orthorhombic TaSbO$_5$ in Pmmm; revTPSS (remark: doubtful: it includes the strain energy of another functional's geometry); formation enthalpy -1.98 eV/atom
trigonal Ta$_3$C$_2$Si in P$\bar{3}$m1; LDA; formation enthalpy -0.51 eV/atom
orthorhombic ZrTa$_3$C$_4$ in Pmmm; PET-OMat-S (machine-learned potential); formation enthalpy -0.73 eV/atom
LuAgV4O12 in P-1; PBE (remark: doubtful: it includes the strain energy of another functional's geometry); formation enthalpy -2.39 eV/atom
trigonal Pb$_6$S$_5$Se in P$\bar{3}$m1; LDA; formation enthalpy -0.60 eV/atom
rhombohedral Hg$_2$TeS in R$\bar{3}$m; MACE-MPA-0 (machine-learned potential); formation enthalpy 0.01 eV/atom
rhombohedral Ga$_5$P$_3$Sb$_2$ in R3m; r²SCAN; formation enthalpy -0.32 eV/atom
rhombohedral Li$_3$CaMnAs$_3$ in R$\bar{3}$; r²SCAN (remark: doubtful: it includes the strain energy of another functional's geometry); formation enthalpy -0.73 eV/atom
monoclinic SrCr$_3$O$_6$ in C2/m; PBE+U; formation enthalpy -2.43 eV/atom
orthorhombic Mo$_2$GeSi$_3$ in Amm2; LAK; formation enthalpy -0.27 eV/atom
Hf2Mo2CN3 in R-3m; optB88-vdW (remark: doubtful: it includes the strain energy of another functional's geometry); formation enthalpy -0.96 eV/atom
trigonal YScAlN$_3$ in P3m1; PET-OMAD-S (machine-learned potential); formation enthalpy -1.64 eV/atom
orthorhombic MgSiN$_2$ in Pna2$_1$; SevenNet-l3i5 (machine-learned potential); formation enthalpy -1.21 eV/atom
Sr2ZrHfO6 in I4/m; MACE-MPA-0 (machine-learned potential); formation enthalpy -3.47 eV/atom
monoclinic RuFeS$_4$ in P2/m; r²SCAN; formation enthalpy -0.60 eV/atom
TiVO4 in P21/c; LAK (remark: doubtful: it includes the strain energy of another functional's geometry); formation enthalpy -3.06 eV/atom